DFT-r2SCAN run on CoSn (space group P6/mmm, No. 191), CoSn-type structure, in shear on (0001) along [-12-10], other stresses relaxed (remark: run without spin, though a magnetic state lies lower at the highest stress) finished: elastic strain energy per atom at a shear strain of 21% = 157.4 meV atom⁻¹, elastic strain energy per atom at a shear strain of 24.5% = 202.9 meV atom⁻¹, elastic strain energy per atom at a shear strain of 28% = 249.4 meV atom⁻¹, elastic strain energy per atom at a shear strain of 31.5% = 295.8 meV atom⁻¹, elastic strain energy per atom at a shear strain of 35% = 340.6 meV atom⁻¹